compound  space group  system  theory  remark  ω$_{max}$(Γ) [cm^-1]
rubidium palladium nickel hydride Rb$_{2}$PdNiH$_{6}$  P$\bar{3}$m1, #164  -  MACE-MPA-0 (machine-learned potential)  without LO-TO splitting  1392
Ba4Ta2O9  P63/m  -1.2% uniaxial strain along [1-100]  DFT (r2SCAN)  without LO-TO splitting  807
Ti-Ta-Fe-Co compound TiTaFeCo  F$\bar{4}$3m, #216  -  MACE-MPA-0 (machine-learned potential)  without LO-TO splitting  234
Nb-Co-Ni-Al compound Nb$_{2}$Co$_{5}$NiAl$_{4}$  I4/mmm, #139  -  DFT (PBEsol)  without LO-TO splitting  401
Ca-Pt compound Ca$_{8}$Pt  Fm$\bar{3}$m, #225  -  DFT (PBEsol)  without LO-TO splitting  220
MnAg$_{2}$SeO$_{6}$  R3, #146  -  SevenNet-0+D3(BJ) (machine-learned potential)  without LO-TO splitting  642
GeSeTe  -  freestanding sheet, -0.5% equibiaxial in-plane strain  DFT (PBEsol)  without LO-TO splitting  255
V3Cr3Sb2  R32  -  SevenNet-l3i5 (machine-learned potential)  without LO-TO splitting  302
cadmium gold phosphide CdAu$_{5}$P  P4/mmm, #123  -  DFT (r2SCAN)  without LO-TO splitting  186
silver gold lead oxide AgAuPbO$_{2}$  C2/c, #15  -  MACE-MPA-0 (machine-learned potential)  without LO-TO splitting  467
manganese iron boride MnFe$_{2}$B$_{4}$  Immm, #71  -  MACE-MPA-0 (machine-learned potential)  without LO-TO splitting  840
ZrSiC$_{2}$  P3m1, #156  -  PET-OMat-S (machine-learned potential)  without LO-TO splitting  823